Calculated properties

compound  case  method  remark  stable charge q between the valence and conduction band edges of a-InGaZnO4 [e]
near-interface O vacancy with incorporated NH in model 2 of the a-SiO2/a-InGaZnO4 stack  1.2 Å into the a-InGaZnO4 from interface 1  TASK  one site in one model; shallow levels aren't counted  0.00
an O vacancy near the interface of amorphous Al2O3 on amorphous InGaZnO4  5.1 Å into the amorphous InGaZnO4 from interface 2, at a site bonded to 2 In + 2 Zn  hybrid DFT (HSE06)  one site in one model; shallow levels aren't counted; includes a wider rearrangement of the stack; a lower structure may be missing  2